LAK on r²SCAN geometries gives an O atom (bonded to 3 In; to 4 In without the defect; 2.90 Å from the defect) at an O vacancy (charge +2; the missing O was bonded to 2 In and 1 Zn; nearest metals Zn at 2.1 Å, In at 2.5 Å, In at 2.5 Å, Zn at 2.6 Å and In at 3.4 Å) in a-InZnO (In:Zn = 5:1) (remark: such values missed their lab check; a learned potential made the glass) a ¹⁷O C_Q of 3.40 MHz. B3LYP-D4/C-PCM predicts that the aqueous cleavage of the Ge-Ge bond of Ge(OH)F2-GeH3 (a cluster model of germanium) by OH⁻ (3 further explicit waters, etchant at 1 mol/L, associative path) (remark: this method missed its lab check; ωB97M-V's barriers for Ge and SiGe are far above those from measured etch rates) has a ΔG(lower → upper point) at T = 25 °C using the barrier-determining pair from ωB97M-V of 133.5 kJ/mol. r²SCAN+rVV10 gives the HfN/Ga0.67Sc0.33N/HfN stack in short circuit ((0001)-oriented wurtzite film, N-terminated (111) electrodes) (8 cation planes thick, ordered alloy with zigzag chains of the rarer cation, rock-salt HfN strained to fit the film, abrupt single-domain model, planes counted from the interface that the polarization points away from) (remark: not checked against measurements; an electrode reconstructed) a N(E_F) in cation plane 1 of 6.4e-05 per eV per cation, a N(E_F) in cation plane 2 of 1.4e-05 per eV per cation, a N(E_F) in cation plane 3 of 3.8e-06 per eV per cation, a N(E_F) in cation plane 4 of 4.4e-06 per eV per cation, a N(E_F) in cation plane 5 of 1.6e-05 per eV per cation and a N(E_F) in cation plane 6 of 0.00015 per eV per cation. PBEsol on r²SCAN geometries gives cobalt diffusion by exchange with a vacancy in tantalum(III) nitride [#189] (on Ta's site, paired with a vacancy of Ta) (remark: not checked against measurements; a lower path may be missing; activation energies built on it missed their lab check) a migration energy along [001] of 3.62 eV and a highest transition-state energy among the impurity hops, referenced to the ground-state impurity–vacancy complex of 1.10 eV. PBEsol ΔSCF on r²SCAN+rVV10 geometries predicts that a surface Co atom (bonded to 9 Co, and to Cl and Hf of the adsorbate; 0.1 Å above the adsorbate-free surface's top heavy atom; one of 2 alike) beside intact adsorbed HfCp2Cl2 on clean (0001) surface of cobalt (coverage 1.19 per nm²) (remark: its lab check passed, but had no case like this; about the mean of a spin-split line) has a Co 2p3/2 relative binding energy (substrate line set to zero) of -0.22 eV. transition-state theory on RPBE with PBEsol's prefactor gives a single Rh adatom at a B step (with a triangular microfacet) of Hf(0001) (remark: the same calculation in r2SCAN+rVV10 missed its lab check on barriers) a terrace diffusion hop rate per path at 25 °C of 5e+07 s⁻¹, a terrace diffusion hop rate per path at 100 °C of 4.5e+08 s⁻¹, a terrace diffusion hop rate per path at 250 °C of 5.6e+09 s⁻¹ and a terrace diffusion hop rate per path at 400 °C of 2.3e+10 s⁻¹. rev-vdW-DF2//r²SCAN+rVV10 predicts that bromine adatom on the bare monoclinic HfO2 (-111) facet (coverage 0.76 per nm²) (remark: not checked against measurements) has an adsorption energy, negative when adsorption is favourable of -1.18 eV and an adsorption energy using one-half the total energy of free Br2 as the zero of 0.06 eV. PBEsol gives the band of the Si-H stretch of SiH bonded to Ge and two Si (one mode per cell) at the reacting site after the step Ge2H6(g) → Ge2H5* + H* (at the two atoms of one dimer (bare Si and bare Ge)) on Si(001)-(2×1) surface terminated with hydrogen except at the reaction site (2.4 nm² cell) (remark: the product may have lower forms) a band position (harmonic approximation) of 2093 cm⁻¹. HSE06 gives P on Si's site next to Sn on Si's site in alpha-quartz SiO2 [P3221] (net spin 0 μB at charge +1 and 1 μB at charge 0) a ΔQ (+1/0) of 6.45 amu^½ Å and a largest atom displacement on changing charge state, +1/0 of 0.74 Å. LDA gives a bilayer of GaSe-type Ga2SSe (S-Ga-Ga-Se from the bottom) sliding from AbbA BaaB to AbbA CbbC stacking (sites lettered from the bottom, anions in capitals) (remark: not checked against measurements) a unit-cell parameter frozen at the single-layer value of 3.620 Å, a change in the electrostatic potential step (top vacuum minus bottom vacuum) of -2.6 mV, a switchable 2D sheet polarization (half the size of the change in dipole per area normal to the plane) of 0.012 pC/m, a sliding barrier per unit cell out of AbbA BaaB stacking of 14.05 meV per unit cell, a sliding barrier per area (out of AbbA BaaB stacking) of 1.238 meV/Å² and a barrier to interlayer sliding starting from AbbA CbbC stacking of 12.13 meV per unit cell. CCSD(T)//ωB97X-D3(BJ) gives the gas-phase ion-pair formation e⁻ + HfF4(NCMe) → HfF3(NCMe)⁺ + F⁻ + e⁻ (NCMe: acetonitrile) (remark: not checked against measurements) a thermochemical reaction threshold ΔE(0 K) of 9.13 eV. HSE06 predicts that Al on Ga's site next to Mg on Ga's site in wurtzite GaN [P63mc] (charge 0, spin 1/2, about C1 symmetry, nucleus: Al with 4 N at 1.85 to 1.91 Å, part of the defect, 3.8 Å from the atom with the most spin) (remark: may not be the lowest state of this charge; not fully relaxed; the cell is far too small for this state) has a ²⁷Al quadrupolar coupling constant of -3.80 MHz, an EFG asymmetry parameter η of 0.43, a Voronoi spin population of the atom of 0.000 electrons and an integrated d spin density inside the atomic PAW sphere of 0.001 electrons. a collision-limit estimate on CCSD(T)//PBE0-D3(BJ) with Lindemann falloff predicts that the gas-phase reaction NbCp(CO)4 → Nb(CO)4 + Cp (remark: not checked against measurements) has an upper bound on the rate constant as log10(k/s⁻¹), 300 °C, 100 Pa N2 of -23.1. r²SCAN-D4//ωB97X-D3(BJ) predicts that gaseous Re(CH3CH(CH3)O)Cl4 (remark: the singlet is spin-contaminated, so the true gap may be twice this; strong spin-orbit coupling is left out) has a singlet–triplet splitting E(S) − E(T) of 32.7 kJ/mol. HSE06 (partly with r²SCAN force constants) + T-matrix gives molybdenum substituting for aluminum (Mo_Al) in cubic aluminum monophosphide (charge +1, 2 unpaired electrons) (remark: not checked against measurements; the defect's scattering is probably a little low; a charged defect's resonance can depend on the cell's size; leaves out scattering by the defect's spin or reorientation) a lowest resonance frequency of phonon scattering from scattering phase shifts, sharp and broad resonances alike of 2.9 THz. r2SCAN predicts that a freestanding (112) thin film (t = 3.05 nm) of Al3Hf intermetallic [#139] (D022 structure, 13 atomic layers, 300 K, current along [11-1], by projection on atomic spheres) has a proportion of the total ballistic conductance G_bal on the Al and Hf atoms of plane 1 from the top of 12.8 %, a proportion of the total ballistic conductance G_bal on the Al and Hf atoms of plane 2 from the top of 6.5 %, a proportion of the total ballistic conductance G_bal on the Al and Hf atoms of plane 3 from the top of 6.3 %, a proportion of the total ballistic conductance G_bal on the Al and Hf atoms of plane 4 from the top of 6.7 %, a proportion of the total ballistic conductance G_bal on the Al and Hf atoms of plane 5 from the top of 7.1 % and a proportion of the total ballistic conductance G_bal on the Al and Hf atoms of plane 6 from the top of 7.1 %. HSE06 on r²SCAN geometries gives an In atom (bonded to 5 O; to 6 O without the defect; 1.96 Å from the defect) at an O vacancy (charge +2; the missing O was bonded to 3 In and 1 Ga; nearest metals In at 2.0 Å, In at 2.1 Å, Ga at 2.3 Å, In at 2.5 Å and Ga at 3.3 Å) in a-InGaO (In:Ga = 1:1) (remark: such values missed their lab check, which had only other elements; a learned potential made the glass) a ¹¹⁵In NMR quadrupolar coupling parameter C_Q of 322 MHz. rev-vdW-DF2 predicts that the reaction Al(CH3CH(CH2)CH3)3* → Al(CH3CH(CH2)CH3)2* + CH3CH(CH2)CH3* on Al/Ni-terminated NiAl(110) precovered with 1.8 CH3CH(CH2)CH3 per nm² (1.64 nm² cell) has a d_TS(Al-C), breaking bond of 2.88 Å, an imaginary frequency of the transition state (magnitude, rigid slab) of 24 cm⁻¹, a net Bader charge of the adsorbate at the transition state of 0.11 e and a change in forward activation energy on including zero-point energy of 0.01 eV. HSE06 gives the boron–carbon complex (B_Si–C_N) in beta-trisilicon tetranitride (on the N site with 3 Si neighbours at a mean 1.73 Å, net spin 0 μB at charge 0 and 1 μB at charge -1) (remark: such values missed their lab check) a reorganization energy in charge state 0, from the optimized geometry of charge state -1 of 0.89 eV, a S (q = 0, from the q = -1 geometry) of 14, an effective phonon frequency ħΩ for charge state 0 in the 0/-1 configuration coordinate diagram of 56 meV, a reorganization energy in charge state -1, from the optimized geometry of charge state 0 of 3.46 eV, a S (q = -1, from the q = 0 geometry) of 71 and an effective phonon frequency ħΩ for charge state -1 in the 0/-1 configuration coordinate diagram of 47 meV. r²SCAN with semicore states predicts that an O atom (bonded to 3 Ga at 1.83 to 1.88 Å) in a-GaZnO (Ga:Zn = 5:1) (defect-free, quenched sample 7) (remark: such values missed their lab check; a learned potential made the glass) has a ¹⁷O C_Q of 5.82 MHz. HSE06 gives Re on Sn's site in rutile SnO2 [P42/mnm] (charge +2, spin 1/2, about D2h symmetry, nucleus: Sn with 6 O at 2.04 to 2.14 Å, 3.22 Å from the atom with the most spin, mean of 2 alike) a Voronoi spin population of the atom of 0.021 electrons, a s-projected spin magnetization within the atom's PAW sphere of 0.019 electrons, a site-projected net spin of p character (PAW sphere) of 0.012 electrons, an integrated d spin density inside the atomic PAW sphere of 0.004 electrons and a f-orbital spin population in the atom's PAW sphere of 0.001 electrons. CCSD(T)//ωB97X-D3(BJ) gives the protonolysis reaction WOCl3F(g) + HCl(g) → WOCl4(g) + HF(g) (remark: the same calculation in ωB97M-V missed its lab check on transition metals' reaction enthalpies) a H(products) − H(reactants) at 298 K of 17.7 kJ/mol. RPBE//rev-vdW-DF2 predicts that atomic H on H-precovered (10.2 nm⁻²) Co/Si-terminated CoSi(100) (1.56 nm² cell) (remark: the same calculation in rev-vdW-DF2 missed its lab check on clean surfaces) has an E_form (ref. H2(g)) of 0.15 eV. r2SCAN gives an O atom (bonded to 1 In, 1 Ga and 1 Zn; 3.33 Å from the defect) at an O vacancy holding one H (charge -1; as H on metal; the missing O was bonded to 1 In, 1 Ga and 2 Zn; nearest metals In at 1.7 Å, Zn at 2.1 Å, Zn at 2.2 Å, Ga at 2.6 Å and Ga at 3.5 Å) in a-In–Ga–Zn–O with cation ratio In:Ga:Zn = 1:1:2 (remark: such values missed their lab check; a learned potential made the glass; metals trap two of the electrons, and in HSE06 such forms are almost never as stable as charge +1) a ¹⁷O C_Q of -3.28 MHz and an EFG asymmetry parameter η of 0.73.